A neutral Si self-interstitial in Si$_6$C (#160) (42-atom cell) was studied in SCAN+rVV10, where its density of states within about 0.4 eV of the Fermi level equals 0.121 states/eV per atom.
A neutral La self-interstitial in La$_2$Pd$_6$BSn (#12) (30-atom cell) was studied in HISS, where its density of states within about 0.4 eV of the Fermi level equals 0.320 states/eV per atom.
Within r2SCAN, a neutral Al interstitial in CePtAl4Ge2 (R-3m) (32-atom cell) (remark: doubtful: the cell isn't fully relaxed) is found to have a density of states within about 0.4 eV of the Fermi level of 0.592 states/eV per atom, a spin polarisation near the Fermi level of 60.34 %, a net spin moment of the cell of 3.867 μB and a largest spin moment on one atom of 0.925 μB.
Within HSE06, La$_2$Ta$_2$O$_5$Se$_2$ (#139) is found to have a density of states within about 0.4 eV of the Fermi level of 0.287 states/eV per atom.
Sb substituting for Sn (site 3 of 3) in Sn$_5$Te$_7$ (#164) (20% Sb) was studied in r²SCAN+rVV10, where its density of states within about 0.4 eV of the Fermi level equals 0.482 states/eV per atom.
Ta$_{10}$W (#12) was studied in BEEF-vdW, where its density of states within about 0.4 eV of the Fermi level equals 1.238 states/eV per atom.
Zn substituting for vanadium in A15 V$_3$Pd (16.7% Zn) was studied in r²SCAN+rVV10, where its density of states within about 0.4 eV of the Fermi level equals 0.980 states/eV per atom.
Ga substituting for Pt in tetragonal Pt$_2$Si (12.5% Ga) was studied in HSE06, where its density of states within about 0.4 eV of the Fermi level equals 0.281 states/eV per atom.